Simulation summary

Ti₃CN₂ [I4/mmm] / r2SCAN / elastic tensor component C33: 551.8 GPa / elastic tensor component C44: 200.1 GPa / Hill-averaged Poisson ratio: 0.208 / longitudinal sound velocity v_l (polycrystalline): 10.34 km s⁻¹ / v_t (polycrystal): 6.279 km s⁻¹ / θ_D from elastic constants: 967.6 K